Simulation summary

4H-BaSrMn2O6 by r2SCAN+U → formation energy from the elements -2.54 eV/atom